Calculated properties

At the BEEF-vdW level, Ti2CrSi6 (C222) shows an enthalpy of formation of -0.44 eV per atom.

According to PET-OMAD-S (machine-learned potential), Cd3Be2STe4 (Cm) (+3% shear strain between [010] and [100]) has an E(ε) − E(0) of 1.166 meV/atom and a shear stress of 0.458 GPa.